Simulation summary

Formula	Symmetry	System	Theory	Remark	Result
alpha-Al2O3	R-3c	Hf on Al's site next to a vacancy of Al, charge 0, spin 1, about C1 symmetry, nucleus: Al with 6 O at 1.82 to 1.98 Å, 1.93 Å from the atom with the most spin, mean of 2 alike	DD-PBE0 on HSE06 geometries	the isotropic part lacks core polarization	isotropic ²⁷Al hyperfine coupling a -12.2 MHz; axial ²⁷Al hyperfine coupling b (A∥ = a + 2b) 0.67 MHz
wurtzite AlN	P6_3mc, no. 186	V(N)-V(Al) pair, μ_tot(q = +1) = 1 μB, μ_tot(q = 0) = 0 μB, q = 0 in a metastable atomic configuration	DD-r2SCAN	such values missed their lab check	emission width at 0 K (electron capture at charge +1) 0.59 eV; emission width at 0 K (hole capture at charge 0) 0.54 eV
the reaction SiH3CH3* → CH3* + SiH3* on Si-terminated IrSi(011) (axes b < a < c) precovered with 2.5 CH2CHCH2 per nm²	-	1.57 nm² cell	harmonic transition-state theory on optB88-vdW//rev-vdW-DF2	the same calculation in rev-vdW-DF2 missed its lab check on clean surfaces' barriers; the layer rearranges into a higher form than its reference, and a lower one may exist	log10 of the backward rate constant in s⁻¹ (300 °C, per site at unit coverages) -15.1
hydroxylated monoclinic HfO2(001), with 7.6 bridging OH per nm²	-	surface Hf atom (bonded to 6 O, and to N of the adsorbate; 1.0 Å below the adsorbate-free surface's top heavy atom) beside intact adsorbed HfCp(NMe2)3, coverage 0.95 per nm²	PBEsol ΔSCF on r2SCAN+rVV10 geometries	its lab check passed, but had no case like this; partly dissociated, with a bond stretched by over 18%; at best metastable, as a reacted form is lower; less sure for a transition metal in a compound	core-level Hf 4f7/2 binding-energy shift (relative to the substrate's own line) 0.02 eV
amorphous In-Ga-Zn oxide (In:Ga:Zn = 1:3:6)	-	Zn atom (bonded to 4 O; to 3 O without the defect; 2.73 Å from the defect) at interstitial H (charge -1; as a hydroxyl; nearest metals Ga at 2.3 Å, Zn at 2.3 Å, Zn at 2.6 Å, Zn at 2.7 Å and Zn at 2.8 Å)	r2SCAN	such values missed their lab check; a learned potential made the glass; metals trap two of the electrons, and in HSE06 such forms are almost never as stable as charge +1	quadrupole coupling C_Q of ⁶⁷Zn -30.7 MHz; field-gradient asymmetry η 0.19
ZrN	Fm-3m, no. 225	Rh(N) defect, element-rich limits at μi = μi(pure element) or where a vacancy formation energy reaches zero, other compounds neglected	optB86b-vdW on r2SCAN geometries	not checked against measurements	solution energy (Zr-rich, Rh from bulk Rh) 2.39 eV; solution energy (N-rich, Rh from bulk Rh) 5.21 eV
MoF5* + Si* → MoF4* + SiF* on tetragonal MoSi2(112) (Si termination, precovered with 16.9 Si per nm²)	-	1.24 nm² surface supercell	rev-vdW-DF2	the layer has a lower arrangement that the search missed; the surface itself rearranges; the layer rearranges into a lower form than its reference	Mo-F distance in the transition state (breaking bond) 3.20 Å; F-Si distance in the transition state (forming bond) 2.30 Å; magnitude of the transition state's imaginary frequency (rigid slab) 159 cm-1; net Bader charge on the adsorbate in the transition state -1.66 e; zero-point correction to the forward barrier -0.02 eV
clean mixed-dimer 2×4 reconstruction of InP(001)	-	reaction SbH3(g) → SbH2* + H* (dissociative adsorption; SbH2 goes to the In atom and H to the P atom) at the two atoms of one dimer (bare In and bare P), 2.77 nm² surface cell	RPBE//r2SCAN+rVV10	r2SCAN+rVV10 missed its lab check on barriers	activation barrier (from the adsorbed state) 0.57 eV; transition-state energy (relative to the separated reactants) 0.56 eV; reverse barrier 1.44 eV